Simulation summary

orthorhombic SrSn4Se5 (space group Immm, no. 71) by DFT (LDA) (remark: doubtful: it includes the strain energy of another functional's geometry) -> E_f -0.74 eV per atom